Calculated properties

crystal & symmetry & system & functional & remark & result & experimental value \\
\hline
Mo₄Se₅S₃ & #8 & +1% [010] uniaxial strain & DFT-LDA & - & hole conductivity effective mass (directional harmonic mean) 0.870 m0; energy difference ΔE with respect to the unstrained lattice 1.099 meV per atom; uniaxial stress (tension positive) 1.850 GPa & - \\
TlI & - & sheet, +1% biaxial strain in its plane & DFT-LDA & - & hole conductivity effective mass (directional harmonic mean) 0.265 m0; energy difference ΔE with respect to the unstrained lattice 1.319 meV per atom; average in-plane stress (tensile positive) 0.365 N/m & - \\
BaSrMg₄P₄ (barium strontium magnesium phosphide) & #164 & - & GGA-PBE & - & hole conductivity effective mass (directional harmonic mean) 0.338 m0 & - \\
SnCSi₂O₈ & #5 & (001) in-plane biaxial strain of -2.25%, no out-of-plane cell relaxation & GGA-PBE & doubtful & hole conductivity effective mass (directional harmonic mean) 3.479 m0 & - \\
MgZn₂Te₃ (magnesium zinc telluride) & #44 & - & PBE+D3 & - & hole conductivity effective mass (directional harmonic mean) 0.252 m0 & - \\
In₂GaSb₃N₆ & #8 & - & GGA-PBE & doubtful & hole conductivity effective mass (directional harmonic mean) 1.013 m0 & - \\
Sr₂HfGeO₆ & #225 & at the lattice parameters of Sr₂HfSnO₆ & revTPSS & doubtful & hole conductivity effective mass (directional harmonic mean) 1.202 m0 & - \\
CdZnIn₄O₈ (cadmium zinc indium oxide) & #216 & under uniaxial strain of +1.5% in the [001] direction, other dimensions fixed & GGA-PBE & doubtful & hole conductivity effective mass (directional harmonic mean) 2.804 m0 & - \\
Cu₂BrI & #26 & - & GFN1-xTB (tight binding) & - & hole conductivity effective mass (directional harmonic mean) 1.508 m0; VRH shear modulus G 14.27 GPa; Hill-averaged Young's modulus 39.17 GPa & - \\
zirconium(IV) bromide & #13 & - & DFT-LDA & doubtful & hole conductivity effective mass (directional harmonic mean) 0.864 m0 & - \\
chalcopyrite beryllium silicon nitride & - & +1.6% [001] uniaxial strain & DFT-LDA & - & hole conductivity effective mass (directional harmonic mean) 0.825 m0 & - \\
ScYAl₂O₆ (scandium yttrium aluminum oxide) & #44 & - & GGA-PBEsol & - & hole conductivity effective mass (directional harmonic mean) 1.144 m0 & - \\
GaAl₇P₈ (gallium aluminum phosphide) & #160 & +1% (112̄0) biaxial strain & GGA-PBEsol & - & hole conductivity effective mass (directional harmonic mean) 0.362 m0; energy difference ΔE with respect to the unstrained lattice 2.181 meV per atom; mean in-plane normal stress in the tension-positive convention 1.737 GPa & - \\
Cu₂InGaO₄ (copper indium gallium oxide) & #187 & - & GGA-PBE & doubtful & hole conductivity effective mass (directional harmonic mean) 3.126 m0 & - \\
InGa₅N₆ (indium gallium nitride) & #8 & +3% [001] uniaxial strain & GLLB-SC & - & hole conductivity effective mass (directional harmonic mean) 0.443 m0 & - \\
titanium(IV) oxide(B) & #12 & under uniaxial strain of -3% in the [010] direction, other dimensions fixed & GFN1-xTB (tight binding) & - & hole conductivity effective mass (directional harmonic mean) 2.752 m0; energy difference ΔE with respect to the unstrained lattice 7.884 meV per atom; uniaxial stress (tension positive) -8.377 GPa & unstrained TiO2 (anatase, I41/amd): hole mass = 0.8 m_e \\
Zr₂S₃Se & - & 2D sheet, biaxially strained in plane by -0.8% & LDA+SOC & doubtful & hole conductivity effective mass (directional harmonic mean) 1.592 m0 & - \\
WMoSe2Te2 & P-6m2 & - & GGA-PBE & - & hole conductivity effective mass (directional harmonic mean) 0.615 m0 & - \\
TlPbI3 & Pm-3m & at 4 GPa & rVV10 & - & hole conductivity effective mass (directional harmonic mean) 0.059 m0 & - \\
Pb₆SeTe₅ & #164 & - & GGA-PBEsol & doubtful & hole conductivity effective mass (directional harmonic mean) 0.107 m0 & - \\
Rb₂Se₃ (rubidium selenide) & #36 & -0.75% [010] uniaxial strain & GGA-PBEsol & - & hole conductivity effective mass (directional harmonic mean) 1.329 m0; energy difference ΔE with respect to the unstrained lattice 0.136 meV per atom; uniaxial stress (tension positive) -0.163 GPa & - \\
W₃MoSe₈ (tungsten molybdenum selenide) & #44 & -1.5% (010) biaxial strain & GFN1-xTB (tight binding) & - & hole conductivity effective mass (directional harmonic mean) 1.171 m0 & - \\
Ca₂OF₂ & #65 & under 4.5 GPa pressure & r2SCAN meta-GGA & doubtful & hole conductivity effective mass (directional harmonic mean) 2.578 m0 & - \\
SrAl₂B₂O₇ & #155 & - & PW91 & doubtful & hole conductivity effective mass (directional harmonic mean) 4.998 m0 & - \\
β-zirconium(IV) molybdate & - & (010) in-plane biaxial strain of +3%, no out-of-plane cell relaxation & GGA-PBE & - & hole conductivity effective mass (directional harmonic mean) 2.080 m0; mean in-plane normal stress in the tension-positive convention 6.778 GPa & - \\
Tl₂As₂SnS₆ & #147 & -2.4% (0001) biaxial strain & r2SCAN meta-GGA & - & hole conductivity effective mass (directional harmonic mean) 1.333 m0; energy difference ΔE with respect to the unstrained lattice 10.87 meV per atom; mean in-plane normal stress in the tension-positive convention -2.726 GPa & - \\
Al2TeSe & R3m & - & PBE+D3(BJ) & - & hole conductivity effective mass (directional harmonic mean) 0.346 m0; VRH shear modulus G 17.76 GPa; Hill-averaged Young's modulus 43.99 GPa; elastic stiffness c11 81.39 GPa; elastic stiffness c12 20.88 GPa & - \\
MgPb₂S₂Se & #44 & +1.5% (100) biaxial strain & optB86b-vdW & doubtful & hole conductivity effective mass (directional harmonic mean) 0.348 m0 & - \\
SnSi₄ (tin silicide) & #8 & -0.5% (010) biaxial strain & GLLB-SC & - & hole conductivity effective mass (directional harmonic mean) 0.206 m0 & - \\
SnGe₃Se₃Te & #6 & - & PW91 & - & hole conductivity effective mass (directional harmonic mean) 0.354 m0 & - \\
CuH4NiO4 & P-1 & - & rVV10 & doubtful & hole conductivity effective mass (directional harmonic mean) 1.352 m0 & - \\
GeTi2O6 & C2 & - & GGA-PBE & doubtful & hole conductivity effective mass (directional harmonic mean) 2.745 m0 & - \\